According to LDA, Hf0.5Zr0.5O2 in the antipolar Pbca structure, dual-substituted on the cation sublattice with 6.25% Y and 6.25% P (stress-free, one quasi-random Hf14Zr14Y2P2O64 cell) (remark: not checked against measurements) has a relative energy with respect to the ferroelectric Pca2_1 phase of 15.7 meV per formula unit.

At the r2SCAN level, a V_N carrying 2 extra H atoms near the Si3N4 interface with the polar faces of GaN (1.5 Å into the amorphous Si3N4 from interface 1, the Ga face, (0001), of GaN against Si3N4) (remark: one site in one model; a metastable level in HSE06; the glass itself may hold the carrier; its rebonding leaves an atom further out short of a bond; the same calculation in HSE06 missed its lab check) shows an ε(0/-1) − E_VBM, GaN of 1.69 eV.

At the PBEsol ΔSCF on r2SCAN+rVV10 geometries level, a surface Ta atom (bonded to 3 N, and to C of the adsorbate; level with the adsorbate-free surface's top heavy atom) beside reacted HCOOH (split into CH2O (on Ta) and O (on Ta)) on bare θ-TaN(0001), ending in Ta (coverage 1.12 per nm²) (remark: its lab check passed, but had no case like this; the surface is metastable, as it has a lower form; other products may be lower) shows a binding energy offset of the tantalum 4f7/2 photoemission peak from the substrate's own peak of -0.89 eV.

At the r2SCAN+rVV10 on rev-vdW-DF2 geometries level, an ordered monolayer of the phosphonic acid C12H24F3O3P (R-PO(OH)2 → RPO3H* + ½ H2, R = 12,12,12-trifluorododecyl) on bare Ir(111) (4.49 molecules per nm², 2 per cell) (remark: not checked against measurements) shows a work function Φ of the uncoated substrate of 5.64 eV.

According to HSE06 on r2SCAN geometries, an O atom (bonded to 1 Ga and 2 Zn; to 1 Ga and 3 Zn without the defect; 1.45 Å from the defect) at interstitial H (charge -1; as a hydroxyl; nearest metals Zn at 2.2 Å, Zn at 2.4 Å, Zn at 2.5 Å, Zn at 2.6 Å and Zn at 2.7 Å) in amorphous ternary oxide containing gallium and zinc in a mole ratio of 1 to 2 (remark: such values missed their lab check; a learned potential made the glass; metals trap two of the electrons, and in HSE06 such forms are almost never as stable as charge +1; includes a lasting rearrangement of the glass) has a NQCC C_Q for ¹⁷O of -4.14 MHz.

At the binary-encounter-Bethe (BEB) theory on G0W0 levels//ωB97X-D3(BJ) level, gaseous NbPhCl4 (name: tetrachloro(phenyl)niobium) (remark: not checked against measurements) shows a peak total electron-impact ionisation cross-section of 32.2 Å² and an electron impact energy at maximum σ_ion of 70 eV.

At the B3LYP-D4/C-PCM with 12 explicit outer waters level, aqueous [In(C3H4N2)3(H2O)3]³⁺ (octahedral, singlet, ligand bound by 3 ring N, protonated at ring N ×3; ligand, in any protonation state: imidazole) shows an average In–N(ring) bond length of 2.217 Å, a mean In–O(water) bond distance of 2.225 Å, a number of H-bonds donated to outer-shell waters of 8 and a number of hydrogen bonds accepted from outer-sphere water molecules of 0.00.

At the ωB97M-V//ωB97X-D3(BJ) level, the reactant complex of the gas-phase ligand exchange SnH(CH3)3 + BH3 → SnH2(CH3)2 + BH2CH3 (singlet) (remark: not checked against measurements) shows an enthalpy relative to the separated reactants at 298 K of -73.4 kJ/mol.

At the r2SCAN-D4/SMD//B3LYP-D4 with 12 explicit outer waters level, the aqueous equilibrium [HfF3(OH)(H2O)2] + HF + H2O ⇌ [HfF4(H2O)4] (remark: not checked against measurements, and ωB97M-V/SMD's mean absolute error on binding constants is 2.5 log units) shows a decimal logarithm of the equilibrium constant K at 25 °C of 3.7.

At the r2SCAN ΔSCF on HSE06 geometries level, an O atom (bonded to 1 Si at 1.65 Å, 1 Hf at 2.14 Å and 1 Zr at 2.25 Å; 2.8 Å from the defect's centre; 0.8 Å into the amorphous SiO2 from the SiO2/Hf0.5Zr0.5O2 interface nearest the channel's lower face) at an O vacancy (charge 0; 0.1 Å into the amorphous SiO2 from the SiO2/Hf0.5Zr0.5O2 interface nearest the channel's lower face) in a stack of Hf0.5Zr0.5O2/SiO2 on Si(001) (remark: atoms' shifts narrowly missed their lab check; one small model of the interface) shows an O 1s core-electron binding energy (CEBE) minus its mean inside the amorphous SiO2 on the channel's top face without the defect of -0.61 eV.

According to HSE06 on r2SCAN geometries, an O atom (bonded to 1 Ga and 3 Zn; 3.27 Å from the defect) at an O vacancy (charge 0; the missing O was bonded to 1 Ga and 2 Zn; nearest metals Zn at 1.4 Å, Ga at 1.7 Å, Zn at 1.9 Å, Ga at 3.1 Å and Ga at 3.4 Å) in amorphous ternary oxide containing gallium and zinc in a mole ratio of 1 to 1 (remark: such values missed their lab check; a learned potential made the glass) has a NQCC C_Q for ¹⁷O of 1.89 MHz.

At the HSE06 ΔSCF on r2SCAN+rVV10 geometries level, a surface Ti atom (bonded to 5 O, and to O of the adsorbate; 2.5 Å below the adsorbate-free surface's top heavy atom) beside intact adsorbed EtOH on chlorinated rutile TiO2(110), with 2.6 terminal Cl and 2.6 bridging Cl per nm² (coverage 0.87 per nm²) (remark: its lab check passed, but had no case like this; its calibration, in a metal, may not carry over; less sure, as electrons probably drifted into a level that the hole pulls down; less sure for a transition metal in a compound) shows a binding energy Eb of the titanium 2p3/2 level with respect to the vacuum level of the surface without adsorbates (calibrated to one measured line) of 464.85 eV.

According to r2SCAN+rVV10, initially bare Co(0001), after adsorbing 6.3 H per nm² (0.63 nm² cell) (remark: from a provisional projection) has a pre-modification mean ICOHP of the Co-Co back bonds that survive, at surface Co that becomes bonded to 1 added H of -1.26 eV and a mean ICOHP of the intact Co–Co back bonds after modification, for surface Co bonded to 1 added H of -1.19 eV.

According to r2SCAN+rVV10, the reaction CH3(g) + H* → CH4(g) (abstraction by a radical) at a surface N adatom on 2×2-reconstructed InN(0001) surface with N adatoms and H coverage (1.30 nm² cell) (remark: this method missed its lab check on barriers; a higher saddle may lie on the way; the barrier may be largely the molecule's release from another site) has an ETS − E(separated reactants) of 0.30 eV and an Ea,rev (from adsorbed products) of 0.30 eV.

According to BEEF-vdW on rescaled rev-vdW-DF2 geometries, O out-diffusion at Al-terminated Al3Ta(110) (1.4 O atoms/nm², from its most stable site 2.15 to 5 Å deep to that up to 2.15 Å deep) (remark: not checked against measurements; not the effective barrier, as the route passes a lower minimum that would trap the atom) has a saddle-point energy relative to the initial site, ZPE not included of 0.41 eV.

According to rev-vdW-DF2, TaCp adsorbed on Si-terminated TaSi2(10-12) precovered with 15.7 Si per nm² (1.53 nm² cell) (remark: this method missed its lab check on clean surfaces; the layer has a lower arrangement that the search missed; the layer is metastable) has a formation energy relative to Ta(s), CH4(g) and H2(g) of 3.41 eV and a change in adsorption energy relative to the clean surface (positive = weaker binding) of -0.18 eV.